Computed values

1. Hg3W4S8 (space group R3m): r2SCAN formation energy -0.69 eV/atom
2. Ta₃Bi₂Tl₂CsO₁₂ (space group R3̄m, No. 166): r2SCAN formation energy -2.20 eV/atom
3. SiAs₂Te₄ (space group R3̄m, No. 166): r2SCAN+D4 formation energy 0.08 eV/atom
4. Ag₆Ca₃As₄S₁₂ (space group R3, No. 146): r2SCAN formation energy -0.71 eV/atom
5. AlIn₂K₃Te₆ (space group I4/mcm, No. 140): r2SCAN+rVV10 formation energy -0.90 eV/atom
6. NbLiSiO₅ (space group Cmme, No. 67): PBEsol formation energy -2.66 eV/atom
7. sodium aluminum dioxide (space group P6₃/mmc, No. 194): r2SCAN formation energy -2.80 eV/atom [lab value: NaAlO2 (Pna21): formation enthalpy = -273 kcal/mol (298 K)]
8. double perovskite ReBa₂LiO₆ (space group Fm3̄m, No. 225): r2SCAN formation energy -2.59 eV/atom
9. cubic pyrochlore yttrium digermanate: r2SCAN+rVV10 formation energy -2.93 eV/atom
10. CdCu₂GeSeS₃ (space group Cm, No. 8): HSE06 formation energy -0.52 eV/atom
11. Ba3PO2N2F (space group C2/c): r2SCAN formation energy -2.39 eV/atom
12. neptunium diboride (space group P6/mmm, No. 191): r2SCAN formation energy -0.55 eV/atom
13. NaMg16Zn15Te31F (space group Cm): HSEsol formation energy -0.84 eV/atom
14. CrAg₂CaO₅ (space group I4/mcm, No. 140): PBEsol formation energy -1.48 eV/atom
15. Nb₃₆O₃₇ (space group Cmmm, No. 65): r2SCAN formation energy -2.22 eV/atom
16. Bi₃AsSe₃ (space group P2₁/m, No. 11): HSEsol formation energy -0.24 eV/atom